{"compound": "Cu2ScInO4", "space_group": "P-3m1", "method": "HSE", "volume [Å³ per atom]": 13}
{"compound": "Ni6Pb3As5", "space_group": "P-3m1", "method": "r²SCAN", "volume [Å³ per atom]": 18}
{"compound": "Ba2HgTeO6", "space_group": "C2/m", "method": "r²SCAN", "volume [Å³ per atom]": 15}
{"compound": "Mg3W2O10", "space_group": "C2/c", "method": "r²SCAN+U", "volume [Å³ per atom]": 11}
{"compound": "bismuth uranate (Bi2UO6)", "space_group": "P-3m1", "method": "r²SCAN", "volume [Å³ per atom]": 14}
{"compound": "La2BeGeO6", "space_group": "R-3", "method": "r²SCAN", "volume [Å³ per atom]": 11}
{"compound": "La3VO7", "space_group": "Pnma", "method": "r²SCAN", "volume [Å³ per atom]": 15}
{"compound": "CdSnN2", "space_group": "Pna21", "method": "HSE", "volume [Å³ per atom]": 15}
{"compound": "GaSiAsO6", "space_group": "P312", "method": "r²SCAN", "volume [Å³ per atom]": 9}
{"compound": "Ca4Rh3Cu3Ga2", "space_group": "R-3m", "method": "r²SCAN", "volume [Å³ per atom]": 18}
{"compound": "SnAs2O7", "space_group": "P21/c", "method": "r²SCAN", "volume [Å³ per atom]": 14}
{"compound": "Tb3Pd3Ga8", "space_group": "Imm2", "method": "r²SCAN", "volume [Å³ per atom]": 18}